Computed values

We ran Boltzmann equation in r2SCAN on CsRb3Ir4Ta4O24 in Pmm2, orthorhombic (temperature: 300) and found that its share of the lattice thermal conductivity that is tunnelling between modes at 300 K by the Boltzmann equation in r2SCAN is 25.85 %.
When olivine-type dicalcium germanate is calculated with Boltzmann equation in r2SCAN, the share of the lattice thermal conductivity that is tunnelling between modes at 300 K by the Boltzmann equation in r2SCAN is 5.39 %, the ratio of the best direction's lattice thermal conductivity to the worst's at 300 K by the Boltzmann equation in r2SCAN is 1.57, the lattice thermal conductivity in its worst direction at 300 K by the Boltzmann equation in r2SCAN is 5.14 W/(m K), the mean width of the phonons, as a share of their frequency, in r2SCAN at 300 K is 1.6 % and the mean lattice thermal conductivity at 300 K by the Boltzmann equation in r2SCAN is 7.06 W/(m K). When Ca2GeO4 (cunyite, Pnma) is measured, the thermal conductivity is 0.03 W/(cm K) (298 K, Cr4+-doped laser crystal).